- BeLa2N2 [I4/mmm, no. 139]: DFT (PBEsol) Allen–Dynes logarithmic average frequency 25.3 meV, clean-limit London penetration depth 46 nm, superconducting coherence length in the clean limit 40 nm, relative spread of the superconducting gap Δk across the Fermi surface 63 %, product λ⟨ω²⟩ of EPC constant and mean square phonon frequency 891 meV²
- elpasolite Cs2F6InK [Fm-3m, no. 225]: DFT (r2SCAN) ρ 4.47 g/cm3, energy relative to the most stable decomposition products -39 meV/atom, cohesive energy of the solid 4.00 eV/atom
- Cd3I3P [Pmm2, no. 25]: r2SCAN+rVV10 net spin moment 0.00 μB per atom
- F6HgSi [R-3, no. 148]: DD-RSH-CAM with spin-orbit coupling calculated excess of the smallest direct bandgap over the fundamental bandgap at the DD-RSH-CAM level 0.23 eV
- F5Ga2Li [C2, no. 5]: DFT (r2SCAN) net spin moment 0.00 μB per atom
- AlBeRe3Si4 [P1, no. 1]: DFT (r2SCAN) cell volume per atom 12.7 Å^3/atom
- orthorhombic Bi2Se3 [Pnma, no. 62]: r2SCAN+D4 formation energy from the elements -0.43 eV/atom [observed: Bi2Se3 (R-3m): formation enthalpy -140.2 kJ/mol (298 K)]
- Ge3Ir2Te3 [R-3, no. 148]: r2SCAN+rVV10 ρ 9.04 g/cm3, energy relative to the most stable decomposition products 36 meV/atom, cohesive energy of the solid 4.72 eV/atom
- KNa3BaP2 [R3m]: r2SCAN+rVV10 net spin moment 0.00 μB per atom
- ClOSW [C2, no. 5], gap: HSE06, wavelength: 589, thickness: 500: r2SCAN+rVV10 with independent particles and HSE06's gap, where absorption reaches 1 per μm (remark: by direct transitions alone, 0.94 eV above the indirect gap) threshold energy hν for an absorption coefficient of 1 per micron 2.56 eV
- Na4WO5 [P-1]: hybrid DFT (HSE06) optical permittivity ε_opt 3.02, frequency of the lowest Γ-point optical mode 54 cm⁻¹, wavenumber of the highest vibrational mode at the Brillouin zone center with TO–LO splitting 818 cm⁻¹
- K2Na2BaSb2 [P-6m2]: r2SCAN+rVV10 cell volume per atom 35.3 Å^3/atom
- ClI2Ir [C2/m, no. 12]: DFT (r2SCAN) optical permittivity ε_opt 5.99
- RbIr2P2 [I4/mmm]: DFT (r2SCAN) resistivity ρ at 300 K 22.4 μΩ-cm
- Rb2AgSbCl6 [Fm-3m]: r2SCAN+rVV10, averaged at 300 K average hole effective mass 0.40 m_e
- BiBrCaO2 [I4mm, no. 107]: r2SCAN, for one domain at 0 K unsigned longitudinal piezoelectric modulus d in the c direction 10.5 pC/N